DFT results

CCC(a) → C2(a) + C(a), Al3Sc(111), Al/Sc termination was studied in RPBE//rev-vdW-DF2, where its activation barrier from the adsorbed reactant equals 1.43 eV. Within ωB97X-D3(BJ), gaseous RuCl(CO) (name: carbonylchlororuthenium) (remark: a ground state's spin is unsure) is found to have a Hirshfeld charge on the Ru atom of 0.48 e, a Hirshfeld charge on the Cl atom of -0.40 e, a Hirshfeld charge on the carbonyl ligand of -0.09 e, a Hirshfeld spin population on the Ru atom of 2.96, a Hirshfeld spin population on the Cl atom of 0.04 and a Hirshfeld spin population on the carbonyl ligand of 0.01.